According to HSE06 hybrid DFT, interstitial P in β-Si3N4 (P63/m) (with the pure elements as reservoirs) (remark: a lower state may be missing; not checked against measurements) has a defect formation energy at the valence band maximum (q = -3) of 17.44 eV.

At the r²SCAN with HSE06 band edges level, Bᵢ in cubic C (carbon) (Fd3̄m) (at the chemical-potential limit giving the lowest formation energy, Δμ(B) = -0.19 eV (elemental reference)) (remark: a lower state may be missing; not checked against measurements) shows a defect formation energy at the valence band maximum (q = +1) of 9.65 eV.

According to r²SCAN with HSE06 band edges, Al_Ga in β-gallium(III) oxide (4i Wyckoff site, 4 O neighbours, mean distance 1.85 Å, most favourable growth conditions, Δμ_Al = -3.22 eV and Δμ_Ga = -0.17 eV relative to the elemental phases) (remark: not checked against measurements) has a defect formation energy at the valence band maximum (q = 0) of 0.15 eV and an E_form (E_F at midgap) of 0.15 eV.

At the r²SCAN with HSE06 band edges level, Sc_C in 4H-silicon carbide (Wyckoff site 2b, coordination number 4 with Si ligands, mean distance 1.88 Å, optimal growth conditions for this dopant, elemental-referenced chemical potentials -1.22 eV (Sc) and -0.06 eV (C)) (remark: not converged with the cell's size; an unsure finite-size correction; not checked against measurements) shows a defect formation energy at the valence band maximum (q = +5) of 5.82 eV, a defect formation energy at the valence band maximum (q = +4) of 5.34 eV and a defect formation energy at the valence band maximum (q = +3) of 5.34 eV.

According to r²SCAN with HSE06 band edges, Mo on Ti's site in Pb2ZrTiO6 (R3m) (in the growth that favours it most, with chemical potentials relative to the elements of -1.9 eV for Mo and -5.26 eV for Ti) (remark: the defect may not keep this charge in a larger cell; not checked against measurements) has a defect formation energy at the valence band maximum (q = -4) of 16.36 eV.

At the r²SCAN with HSE06 band edges level, C_O in anatase titanium dioxide (I4₁/amd) (at the chemical-potential limit giving the lowest formation energy, Δμ(C) = 0 eV, Δμ(O) = -3.96 eV (elemental references)) (remark: not checked against measurements) shows a defect formation energy at the valence band maximum (q = -2) of 9.21 eV.

According to HSE06 hybrid DFT, As_O in magnesium aluminate spinel (Fd3̄m) (atoms exchanged with reservoirs of the pure elements) (remark: not checked against measurements) has a defect formation energy at the valence band maximum (q = -1) of 14.46 eV.

At the r²SCAN with HSE06 band edges level, Y_Hf in monoclinic hafnia (at the chemical-potential limit giving the lowest formation energy, Δμ(Y) = -8.29 eV, Δμ(Hf) = -9.21 eV (elemental references)) (remark: not checked against measurements) shows a defect formation energy at the valence band maximum (q = +1) of 1.53 eV, a defect formation energy at the valence band maximum (q = -1) of 2.77 eV and an E_form (E_F at midgap) of -0.08 eV.

According to r²SCAN with HSE06 band edges, Pᵢ in monoclinic zirconium dioxide (at the chemical-potential limit giving the lowest formation energy, Δμ(P) = 0 eV (elemental reference)) (remark: a lower state may be missing; not checked against measurements) has a defect formation energy at the valence band maximum (q = +3) of -5.37 eV, a defect formation energy at the valence band maximum (q = +2) of -1.86 eV, a defect formation energy at the valence band maximum (q = +1) of 0.74 eV, a defect formation energy at the valence band maximum (q = -1) of 8.76 eV, a defect formation energy at the valence band maximum (q = -2) of 13.48 eV and a defect formation energy at the valence band maximum (q = -3) of 17.28 eV.

According to r²SCAN with HSE06 band edges, Cr_Hf in monoclinic ordered Hf₀.₅Zr₀.₅O₂ (P2₁) (alloy with ordered site occupancies, growth conditions best suited to forming the defect, μ_Cr − μ_Cr(elemental) = -4.49 eV, μ_Hf − μ_Hf(elemental) = -9.21 eV) (remark: not checked against measurements) has a defect formation energy at the valence band maximum (q = +2) of -0.99 eV, a defect formation energy at the valence band maximum (q = +1) of -0.10 eV, a defect formation energy at the valence band maximum (q = 0) of 1.36 eV, a defect formation energy at the valence band maximum (q = -1) of 3.38 eV, a defect formation energy at the valence band maximum (q = -2) of 7.82 eV and an E_form (E_F at midgap) of 0.52 eV.

At the r²SCAN with HSE06 band edges + a polaron self-interaction correction level, Ni_Pb in tetragonal PTO (P4mm) (at the chemical-potential limit giving the lowest formation energy, Δμ(Ni) = 0 eV, Δμ(Pb) = -0.26 eV (elemental references)) (remark: not checked against measurements) shows a defect formation energy at the valence band maximum (q = +1) of -0.08 eV.

At the r²SCAN with HSE06 band edges level, Cᵢ in YAG (YAG) (at the chemical-potential limit giving the lowest formation energy, Δμ(C) = 0 eV (elemental reference)) (remark: a lower state may be missing; not checked against measurements) shows a defect formation energy at the valence band maximum (q = +2) of -0.11 eV, a defect formation energy at the valence band maximum (q = +1) of 3.28 eV, a defect formation energy at the valence band maximum (q = 0) of 7.22 eV, a defect formation energy at the valence band maximum (q = -1) of 11.40 eV, a defect formation energy at the valence band maximum (q = -2) of 16.24 eV and an E_form (E_F at midgap) of 6.14 eV.